Within PBE+D3(BJ), rhombohedral CdCl2 (space group No. 166) (applied [0001]–[1-100] shear of +1.5%) (remark: without LO-TO splitting) is found to have a highest phonon wavenumber at q = 0 (without LO–TO splitting) of 224 1/cm.
An atomically thin sheet of PtZrTiS6 (under an in-plane biaxial strain of +3%) was studied in PBE+SOC, where its E_vac − E_CBM equals 5.36 eV.
Within PET-MAD-S 1.6 (machine-learned potential), rhombohedral Na2Nb3S6 (space group No. 155) (+1% strain applied along the [0001] axis) is found to have a volume of 19.8 A^3/atom.
D022 NbAl3 (space group No. 139) (at 1.5 GPa) was studied in PBE, where its lattice parameter along the a axis equals 3.838 Å, its unit cell dimension c equals 8.598 Å, its density equals 4.559 g/cm³, its mean distance to the closest neighbouring atom equals 2.714 Å, its distance from aluminum to the closest atom in its first coordination shell equals 2.714 Å and its maximum distance from Al to its first-shell neighbors equals 2.881 Å. Measurements on NbAl3 (DO22, I4/mmm) at ambient pressure find a density of 4.5 g/cm³ (approximate). Measurements on NbAl3 (tetragonal, I4/mmm) at ambient pressure find a = 3.848, c = 8.615 Å.
In3Ga5Te3Se5 (space group P3m1) (+3% biaxial strain in the (0001) plane) was studied in PBE+D3(BJ), where its relative change in the (0001) interplanar spacing equals -2.222 %.
trigonal CaZrO3 (space group No. 156) (+1% (0001) biaxial strain) was studied in HSE06@PBE, where its calculated E_g^dir equals 5.629 eV.
Within r2SCAN, rhombohedral InSbSTe2 (space group No. 160) (remark: doubtful: it includes the strain energy of another functional's geometry) is found to have a formation energy of -0.30 eV atom⁻¹.
Within PBE, monoclinic ScAlN2 (space group No. 8) (-3% strain applied along the [001] axis) is found to have a reciprocal of the direction-averaged inverse hole effective mass of 0.887 mₑ, a strain energy of 1.855 meV per atom and a stress along the uniaxial loading direction (positive for tension) of -1.334 GPa.